We ran GGA-PBEsol on a (001) film of CrPd4 (about 8 Å thick, with V for the outermost Cr) (remark: doubtful) and found that its D(E) averaged from about 0.2 eV below to about 0.2 eV above E$_F$ is 1.164 states/eV per atom, its spin polarization around the Fermi energy is 8.52 % and its largest local magnetic moment (spin contribution) is 3.043 μB.

We ran DFT-LDA on a (100) slab of vanadium cobalt nickel silicide (VCo$_2$NiSi$_5$) [Imm2] (slab thickness = 7.5 Å) and found that its D(E) averaged from about 0.2 eV below to about 0.2 eV above E$_F$ is 0.405 states/eV per atom.

When the (110) surface of Mg2NiCu [Fm-3m] (8.7 Å film) is calculated with optPBE-vdW, the D(E) averaged from about 0.2 eV below to about 0.2 eV above E$_F$ is 0.508 states/eV per atom.

We ran GGA-PBEsol on Ag2AsS3 [Imm2] (remark: doubtful) and found that its D(E) averaged from about 0.2 eV below to about 0.2 eV above E$_F$ is 0.406 states/eV per atom.

We ran GGA-PBEsol on a (100) slab of tantalum molybdenum carbide (Ta$_4$MoC$_4$) [I4/m] (slab thickness = 6.9 Å) and found that its D(E) averaged from about 0.2 eV below to about 0.2 eV above E$_F$ is 0.556 states/eV per atom.

We ran rev-vdW-DF2 on a (100) slab of titanium molybdenum silicide (TiMoSi$_4$) [C2/m] (slab thickness = 13.5 Å) and found that its D(E) averaged from about 0.2 eV below to about 0.2 eV above E$_F$ is 0.535 states/eV per atom.

When the (11$\bar{2}$0) TiCrSiN surface [R3m] (slab thickness = 5.8 Å) is calculated with HISS, the D(E) averaged from about 0.2 eV below to about 0.2 eV above E$_F$ is 0.234 states/eV per atom, the spin polarization around the Fermi energy is 2.46 % and the largest local magnetic moment (spin contribution) is 3.038 μB.

When a (100) slab of tantalum tungsten titanium carbide (Ta$_2$WTiC$_4$) [I$\bar{4}$m2] (slab thickness = 4.4 Å) is calculated with HSE06 hybrid DFT (remark: doubtful), the D(E) averaged from about 0.2 eV below to about 0.2 eV above E$_F$ is 0.241 states/eV per atom.

We ran r2SCAN+D3(BJ) on a (001) slab of iridium indium oxide (IrIn$_2$O$_6$) [P4$_2$/mnm] (slab thickness = 4.9 Å) and found that its D(E) averaged from about 0.2 eV below to about 0.2 eV above E$_F$ is 0.180 states/eV per atom, its spin polarization around the Fermi energy is 23.94 % and its largest local magnetic moment (spin contribution) is 1.173 μB.

We ran GGA-PBEsol on a (100) slab of Sc-Fe-Co compound Sc$_4$FeCo$_3$ [I4/mmm] (slab thickness = 10.8 Å) and found that its D(E) averaged from about 0.2 eV below to about 0.2 eV above E$_F$ is 1.045 states/eV per atom, its spin polarization around the Fermi energy is -24.96 % and its largest local magnetic moment (spin contribution) is 2.074 μB.

When Sc$_3$Sb$_2$Te [C2/m] is calculated with r2SCAN meta-GGA, the D(E) averaged from about 0.2 eV below to about 0.2 eV above E$_F$ is 0.382 states/eV per atom.

We ran GGA-PBEsol on a (11$\bar{2}$0) slab of Ba-Mg-Au compound BaMg$_2$Au [R3m] (slab thickness = 4.8 Å) and found that its D(E) averaged from about 0.2 eV below to about 0.2 eV above E$_F$ is 0.685 states/eV per atom.

We ran GGA-PBEsol on a (001) slab of palladium tin phosphide (Pd$_2$SnP) [Pnma] (slab thickness = 13.6 Å) (remark: doubtful) and found that its D(E) averaged from about 0.2 eV below to about 0.2 eV above E$_F$ is 0.394 states/eV per atom.

When a (100) slab of Pd-Au-In compound Pd$_4$AuIn [C2/m] (slab thickness = 8.4 Å) is calculated with GGA-PBEsol, the D(E) averaged from about 0.2 eV below to about 0.2 eV above E$_F$ is 0.759 states/eV per atom.

When Co$_2$AsTe$_2$ [P6$_3$/mmc] is calculated with r2SCAN+D3(BJ), the D(E) averaged from about 0.2 eV below to about 0.2 eV above E$_F$ is 0.461 states/eV per atom.

We ran r2SCAN+SOC on Ag2GaAl6 [C2/m] and found that its D(E) averaged from about 0.2 eV below to about 0.2 eV above E$_F$ is 0.333 states/eV per atom.